{"compound": "Li2Cu2TeO6", "space_group": "C2/m", "system": "neutral V_{Cu} center, 33-site supercell", "method": "r²SCAN", "mean outward relaxation of the nearest neighbours around the defect [Å]": 0.187, "greatest distance moved by any host atom [Å]": 0.269}
{"compound": "chalcopyrite silver gallium sulfide", "system": "Mo_{Ga} center, site fraction 1/10", "method": "DFT-LDA", "remark": "doubtful: it includes the strain energy of another functional's geometry", "energy of substitution [eV]": 2.2}
{"compound": "Hf3Co4Ge4", "space_group": "C2/m", "system": "W_{Hf} center (6-fold site), site fraction 1/9", "method": "HSE", "N(E) within ~0.4 eV of EF [states/eV per atom]": 0.358}
{"compound": "HgGa2Se3Te", "space_group": "P1", "system": "In substituting for Hg, 1 in 5", "method": "HSE", "remark": "doubtful: it includes the strain energy of another functional's geometry", "energy of substitution [eV]": 0.4}
{"compound": "platinum diselenide", "space_group": "R-3m", "system": "Rh_{Pt} center, site fraction 1/8", "method": "rVV10", "energy of substitution [eV]": -0.1}
{"compound": "K2CdP2O7", "space_group": "C2/c", "system": "S_{O} center (site 3 of 4), site fraction 1/14", "method": "r²SCAN", "energy of substitution [eV]": 3.4}
{"compound": "delta-Pd2Al3", "system": "W_{Al} center (6-fold site), site fraction 1/18", "method": "r²SCAN", "lattice parameter a [Å]": 4.246, "c lattice constant [Å]": 5.140, "average nearest-neighbor distance at the 6-coordinate dopant site [Å]": 2.614, "change in average atomic volume [%]": 1.036}
{"compound": "Hf4NbCN4", "space_group": "R3m", "system": "neutral V_{N} center (site 2 of 4), 30-atom supercell, elemental reference states", "method": "PET-OMat-S (machine-learned potential)", "E_form [eV]": 2.3}
{"compound": "BaTiO3", "space_group": "Amm2", "system": "Mg substituting for Ti, 1 in 8", "method": "r2SCAN+rVV10", "remark": "doubtful: the moment doesn't fit the electron count, so bands are partly filled on this k-mesh", "net spin magnetization integrated over the cell [μ_B]": 0.747, "maximum spin magnetic moment on a single atom [μ_B]": 0.090}
{"compound": "BaZnIn4", "space_group": "P21/m", "system": "Sr substituting for Ba, 1 in 4", "method": "HSE", "energy of substitution [eV]": 0.2}
{"compound": "Ni3Cu4 (100)", "space_group": "C2/m", "system": "5.4-Å-thick slab", "method": "r2SCAN+rVV10", "net spin moment [μB per atom]": 0.3}
{"compound": "InGaS2", "space_group": "P63mc", "system": "nanosheet, N = 2 layers", "method": "rev-vdW-DF2", "remark": "doubtful", "mh* (harmonic average over directions) [m_0]": 3.378}
{"compound": "SrReO3 (110)", "space_group": "C2/m", "system": "15.6-Å-thick slab", "method": "r²SCAN", "surface energy per unit area [J m⁻²]": 0.9}
{"compound": "beta′-molybdenum trioxide", "system": "Hf_{Mo} center (site 2 of 2), site fraction 1/8", "method": "PBEsol+SOC", "net spin magnetization integrated over the cell [μ_B]": 2, "maximum spin magnetic moment on a single atom [μ_B]": 0.543, "maximum magnitude of the site-projected orbital moment [μ_B]": 0.012}
{"compound": "NpAsS", "space_group": "P4/nmm", "method": "HISS", "calculated E_gap [eV]": 0.0}
{"compound": "Cd3SnAt8", "space_group": "Pm", "method": "rVV10", "electron band mass [m_0]": 0.21}
{"compound": "Cd3Hg2Te5", "space_group": "Cm", "system": "neutral V_{Hg} center (site 1 of 2), 30-site supercell", "method": "r²SCAN", "mean outward relaxation of the nearest neighbours around the defect [Å]": -0.244, "greatest distance moved by any host atom [Å]": 0.258}
{"compound": "In5Ga2AlN8", "space_group": "P3m1", "system": "O substituting for N (site 2 of 8), 1 in 24", "method": "GGA-PBEsol", "energy of substitution [eV]": -2.2}
{"compound": "Nb8Pd", "system": "thin film exposing the (001) face, slab thickness ca. 14 Å, Miller indices {110} referred to the underlying cubic lattice", "method": "MS-B86bl", "N(E) within ~0.2 eV of EF [states/eV per atom]": 1.088}
{"compound": "CuS2", "space_group": "R-3m", "system": "(10-10) surface, 8.4 Å film", "method": "r2SCAN+D3(BJ)-ATM", "remark": "doubtful: the cells may differ in a second way, such as a distortion that only some of them made, so their differences needn't come from the stated change", "work function φ [eV]": 5.5}
{"compound": "Mg2Au2Ag", "space_group": "P4/mbm", "method": "SevenNet-0 (machine-learned potential)", "average volume per atom [A^3/atom]": 19}
{"compound": "Nb2CP MAX phase", "system": "neutral V_{P} center, 32-site supercell", "method": "rev-vdW-DF2", "N(E) within ~0.4 eV of EF [states/eV per atom]": 0.375}
{"compound": "W2Pt6CuAg3", "space_group": "I4mm", "method": "r²SCAN", "ΔHf [eV atom⁻¹]": -0.1}
{"compound": "SrCuGaSi2", "space_group": "I-4m2", "system": "(100) surface, 8.5 Å film", "method": "r²SCAN", "N(E) within ~0.2 eV of EF [states/eV per atom]": 0.420}